Calculations on the decomposition step of surface-bound cyclic C(CHCH)CCHCHCHCH to cyclic C(CCH)CCHCHCHCH plus adsorbed H on Ru(10-15) with RPBE//rev-vdW-DF2 (remark: not checked against measurements) yield a reaction energy (each species adsorbed separately) of -0.41 eV.
With HSE06-D3(BJ)//r²SCAN+rVV10, we obtain for the reaction [C4H10O3Si]H* + RuO4 → [C4H10O3Si]RuO3(OH)* at a full inhibitor layer of butyltrihydroxysilane (bound by Si(nBu)(OH)3 → SiC4H11O3* + H*; 2.8 per nm²), less one molecule per cell, on methylated a-SiO2 (SiOCH model) with 2.8 Si-CH3 and 1.4 OH per nm² (1.45 nm² supercell) (remark: not checked against measurements; its electronic state is in doubt; one patch of a glass that a learned potential made; the slab may have a lower form) a reaction energy (from the separated reactants to the adsorbed products) of 0.40 eV.
With rev-vdW-DF2, we obtain for CH2NH(a) → CH2(a) + NH(a) on the molybdenum (321) surface (remark: not checked against measurements) a reaction energy (each species adsorbed separately) of -0.76 eV.
With r²SCAN on r²SCAN+rVV10 geometries, we obtain for the reaction Si-CH3 + CH3OH → Si-OCH3 + CH4 of one molecule with one Si-CH3 bond in a-SiCN:H (39 at.% H, Si36N22C28H54) (one bond chosen as representative, 1.86 Å long, coordination 3 N + 1 C at the attacked Si and 3 H + 1 Si at the leaving C, angles to the bond at that C 109°, 112°, 113°) (remark: the same calculation in r2SCAN+rVV10 missed its lab check on reaction energies; the glass is a bond-switching model) a reaction energy (from the free gas and the empty glass, with the by-product removed to the gas, negative if favourable) of -1.30 eV.
Calculations on the reaction SiH2OCH(CH3)2* → CH3CH(CH3)O* + SiH2* on Si-terminated C49-TiSi2(021) (axes a < c < b) with rev-vdW-DF2 (remark: not checked against measurements) yield a reaction energy (each species adsorbed separately) of -0.42 eV.
Calculations on the reaction HCl* → Cl* + H* on Si-terminated tetragonal MoSi2(112) precovered with 4.8 Cl per nm² (surface cell area 1.24 nm²) with optB88-vdW//rev-vdW-DF2 (remark: not checked against measurements; the surface itself rearranges; the layer rearranges into a higher form than its reference, and a lower one may exist) yield a reaction energy (each species adsorbed separately) of -0.92 eV.
With RPBE//rev-vdW-DF2, we obtain for the reaction Al(CH3CH(CH2)CH3)2* → Al(CH3CH(CH2)CH3)* + CH3CH(CH2)CH3* on Al/Ir-terminated IrAl(110) (remark: this method puts whole depositions too far uphill) a reaction energy (each species adsorbed separately) of -0.71 eV.
With rev-vdW-DF2, we obtain for Al–ligand bond scission in Al(CH3CH(CH2)CH3)Br* yielding AlBr* and CH3CH(CH2)CH3* on the Al/Sc-terminated (111) surface of Al3Sc (remark: this method puts whole depositions too far uphill) a reaction energy (each species adsorbed separately) of 0.41 eV.
With r²SCAN+rVV10, we obtain for the etch step (*Si)2SiCl2 + HCl(g) → (*Si)SiCl3 + *SiH (HCl breaking the Si-Si back bond; once the site has reacted with 1 HCl) on Si(100)-(2×1):H with one H on each dimer atom (1.18 nm² surface cell) (remark: not checked against measurements; other bonds change too) a reaction energy (from the separated reactants to the product) of 0.97 eV.
Calculations on the reaction Rh(EtCp)(chd)* + O* → Rh(EtCp)* + cyclo[CH(O)CH2CH2CHCHCH]* on Rh(111) (chd: 1,3-cyclohexadiene) with r²SCAN+rVV10//rev-vdW-DF2 (remark: this method puts whole depositions too far uphill; the slab's lower magnetic state isn't used) yield a reaction energy (each species adsorbed separately) of -1.78 eV.
Calculations on the surface reaction BHCl_ads → BH_ads + Cl_ads on single-crystal Ir(111) with rev-vdW-DF2 (remark: not checked against measurements) yield a reaction energy (each species adsorbed separately) of -0.61 eV.